DFT results

Q: What does LDA+U give for Eu2H3Cl (P-3m1) (+1.6% biaxial strain in the (0001) plane)?
A: The net magnetization is 2.33 μB per atom.

Task: estimate the DD-RSH-CAM result for SO$_{3}$ (P2$_{1}$/c, monoclinic).
Answer: calculated band gap E$_{g}$ 10.69 eV

Task: estimate the PET-OMat-S (machine-learned potential) result for NbRu$_{2}$Al intermetallic (Pm$\bar{3}$m, cubic).
Answer: bulk modulus B 213 GPa

Task: estimate the HSE06 hybrid DFT result for V$_{2}$Re$_{2}$Mo$_{3}$ intermetallic (C2/m, monoclinic) (remark: doubtful: it includes the strain energy of another functional's geometry).
Answer: formation energy from the elements -0.22 eV per atom

Task: estimate the DFT-LDA result for iridium molybdenum oxide (IrMoO$_{5}$) (Amm2, orthorhombic) (remark: doubtful: it includes the strain energy of another functional's geometry).
Answer: formation energy from the elements -1.67 eV per atom

Task: estimate the MACE-MPA-0 (machine-learned potential) result for tantalum tungsten molybdenum carbide (TaWMo$_{2}$C$_{4}$) (P3m1, trigonal) (+1% biaxial strain in the (0001) plane).
Answer: strain energy 4.269 meV/atom and half-trace of the in-plane stress tensor (compression negative) 6.341 GPa

Q: What does TM give for YCo intermetallic (Cmcm, orthorhombic) (on the lattice of YAl)?
A: The net magnetization is 0.42 μB per atom.
When YCo (amorphous) is measured, the saturation moment per atom is 0.3 μB (film, 4.2 K).

Task: estimate the r2SCAN+D3(BJ)-ATM+SOC result for BaMg$_{2}$Si$_{2}$O$_{7}$ (C2/c, monoclinic) (-1% uniaxial strain along [100]).
Answer: conduction-band effective mass 0.43 m_0

Q: What does DFT-LDA give for FeCo$_{2}$Ni$_{9}$ intermetallic (P4/mmm, tetragonal) (at 2 GPa)?
A: The N(E) within ~0.4 eV of E$_{F}$ is 1.247 states/eV per atom, the DOS spin polarization near E$_{F}$ is -63.61 %, the maximum local spin moment is 2.672 μB, the magnetocrystalline anisotropy energy (positive for an easy axis) is -0.020 meV/atom, the magnetocrystalline anisotropy constant K (K > 0 for an easy axis) is -0.315 MJ/m³ and the local orbital moment on the most magnetic species is 0.058 μB.

Q: What does DFT (PBEsol) give for LiY2Cu2 (P4/mbm) (at 8 GPa) (remark: doubtful)?
A: The N(E) within ~0.2 eV of E$_{F}$ is 0.721 states/eV per atom.

Q: What does r2SCAN meta-GGA give for Ba$_{4}$PtAu intermetallic (C2/m, monoclinic)?
A: The lattice parameter along the a axis is 17.26 Å, the b is 4.651 Å, the c lattice constant is 8.123 Å, the volumetric mass density is 5.405 g/cm^3, the mean nearest-neighbour distance is 3.152 Å and the lattice parameter β (conventional cell) is 117.5 deg.

Q: What does DFT (PBEsol) give for cubic Laves phase NpNi$_{2}$?
A: The formation energy from the elements is -0.05 eV per atom.

Task: estimate the DFT-LDA result for gallium bismuth telluride (GaBiTe$_{2}$) (R$\bar{3}$m, rhombohedral).
Answer: Hill-averaged shear modulus G$_{H}$ 32.54 GPa, Young's modulus E in the Hill approximation 78.78 GPa, elastic stiffness coefficient c$_{11}$ 86.23 GPa, elastic stiffness coefficient c$_{12}$ 16.08 GPa, elastic stiffness coefficient c$_{13}$ 33.44 GPa and elastic stiffness coefficient c$_{33}$ 69.76 GPa

Task: estimate the HSE06+D3(BJ) result for C5H5ClIAs (P2_1/m) (at 3 gigapascals).
Answer: calculated smallest direct gap 2.961 eV

Q: What does DFT-LDA give for an ultrathin sheet of WReSeS$_{3}$?
A: The N(E) within ~0.2 eV of E$_{F}$ is 0.506 states/eV per atom.

Q: What does r2SCAN meta-GGA give for Sr$_{4}$Zn intermetallic (I4/mmm, tetragonal)?
A: The formation energy from the elements is -0.07 eV per atom.